Simulation summary

Sr0.5Pb0.5Ti0.5Ge0.5O3/YGaxSc1−xO3 (x = 0.5) heterojunction on SrTiO3(001) | a dielectric-dependent hybrid + SOC (remark: this method failed a lab check: barrier for electrons) | electron barrier from Sr0.5Pb0.5Ti0.5Ge0.5O3 into YGa0.5Sc0.5O3 2.35 eV